Q: What does MACE-MPA-0 (machine-learned potential) give for Ti₄CN₃ (Cmmm)?
A: The volume is 9.6 Å³/atom.

Task: estimate the GFN1-xTB (tight binding) result for Ga₃NO₃ (P6₃/m) (biaxially strained by +1% in the (0001) plane).
Answer: volume 14.2 Å³/atom

Task: estimate the PET-MAD-S 1.6 (machine-learned potential) result for PbCdSSe (P3m1) (+0.5% [11-20] uniaxial strain).
Answer: volume 25.0 Å³/atom

Q: What does GFN1-xTB (tight binding) give for RuNi₃Si₄ (Pm) (biaxially strained by -0.5% in the (001) plane) (remark: doubtful: it relaxed to a cell whose proportions differ from the given one's by over 8%)?
A: The volume is 14.1 Å³/atom.